Q: What does HISS give for an O vacancy near the interface of amorphous HfO2 on amorphous In3GaZn2O8 (2.5 Å into the amorphous In3GaZn2O8 from interface 1, at a site bonded to 3 In + 1 Zn) (remark: one site in one model; shallow levels aren't counted; a lower structure may be missing)?
A: The equilibrium charge state for EF = E_VBM of a-In₃GaZn₂O₈ is 2 e and the stable charge state at the CBM of amorphous In₃GaZn₂O₈ is 0.00 e.